Simulation summary

[r²SCAN] monoclinic La2Cu7Al3 (space group No. 10): electrons per atom (filled shells, Al 3p) = 2.6, band centre from the Fermi level (filled shells, Al 3p) = -3.07 eV
[r²SCAN] CrTi5N6 (space group C2/m): elastic constant (C44) = 215 GPa, elastic constant (C55) = 221 GPa, elastic constant (C66) = 193 GPa, elastic constant (C15) = -37.8 GPa, elastic constant (C25) = 35.2 GPa, elastic constant (C35) = 3.5 GPa
[r²SCAN] Hf2ZnGa (space group P4/mmm): field gradient Vzz (Hf) = 12.4 ×10²¹ V/m², field gradient's asymmetry (Hf) = 0.45, quadrupole coupling size (Hf) = 1013 MHz, highest NQR line (Hf) = 213 MHz, field gradient Vzz (Zn) = -4.67 ×10²¹ V/m², field gradient's asymmetry (Zn) = 0.00
[r²SCAN] monoclinic Mg2Pd2Au (space group No. 12): mean Bader basin volume (Mg) = 5.7 Å³, mean Bader basin volume (Pd) = 22.5 Å³, mean Bader basin volume (Au) = 24.8 Å³
[r2SCAN+rVV10] orthorhombic Ag6SnTe4 (space group No. 42): mean Bader charge (Ag) = 0.16 e, mean Bader charge (Sn) = 0.69 e, mean Bader charge (Te) = -0.41 e
[r2SCAN+U] K4BiPu3O12 (space group P-1): largest spin moment within a sphere = 2.72 μB
[r2SCAN+rVV10] ZrHTeCl (space group R3m): hole mass (in the ab plane) = 0.70 m_e, hole mass (along c) = 2.0 m_e
[r²SCAN] orthorhombic Mo3Mn3B8 (space group No. 25): nearest neighbours (B–B) = 1.79 Å, nearest neighbours (Mn–B) = 2.15 Å, nearest neighbours (Mo–B) = 2.27 Å